DFT results

wurtzite AlN [P63mc], C_{N}–Ti_{Al}, charge -1, spin 1/2, about Cs symmetry, nucleus: Al with 4 N at 1.85 to 1.90 Å, 3.14 Å from the atom with the most spin, mean of 2 alike by DD-PBE0 on HSE06 geometries (remark: the sign means little, as η is near 1) => ²⁷Al nuclear quadrupole coupling constant (NQCC) 2.84 MHz